Simulation summary

Compound  Space group  Theory  Remark  Formation energy [eV atom⁻¹]
intermetallic IrRh₂CoAl₄  R3̄m, No. 166  GAM  -  -0.87
ordered Cd₀.₂₅Hg₀.₇₅S₀.₂₅Te₀.₇₅  Pmm2, No. 25  DFT (PBEsol)  -  -0.22
ordered Mg₀.₁₂₅Hg₀.₈₇₅Te  I4̄2m, No. 121  DFT (PBEsol)  -  -0.22
Al₂Ge₂O₇  C2/c, No. 15  mBEEF  doubtful: it includes the strain energy of another functional's geometry  -2.56
Zn2SiSe4  I-42d  r2SCAN meta-GGA  -  -0.58
intermetallic Pt₄Cu₃Sn  I4/mmm, No. 139  DFT-LDA  doubtful: it includes the strain energy of another functional's geometry  -0.22
AgCuBr₆ (silver copper bromide)  P312, No. 149  PET-MAD-S 1.6 (machine-learned potential)  -  -0.24
ordered Hg₀.₇₅Cd₀.₂₅Se₀.₅Te₀.₅  R3m, No. 160  DFT (PBEsol)  -  -0.23
RhAl3  P63/mmc  rSCAN  -  -0.70
intermetallic Sc₅RhPt₄  P4/mmm, No. 123  PET-OMAD-S (machine-learned potential)  -  -1.17
Y3Pd2Al7  R-3m  DFT (PBEsol)  -  -0.72
CaC4O4  I41/amd  MACE-MPA-0 (machine-learned potential)  -  -1.32
LiSc₂OsO₆ (lithium scandium osmium oxide)  P2₁/c, No. 14  SevenNet-0 (machine-learned potential)  -  -2.42
intermetallic Cr₃Cu₇  C2/m, No. 12  HSE06 hybrid DFT  not the ground state; doubtful: it includes the strain energy of another functional's geometry  0.44
C₂₄H₁₅PF₆O₈S₈  P1̄, No. 2  rVV10  -  -0.52
YFe2O6  P-31m  SCAN+rVV10  -  -2.20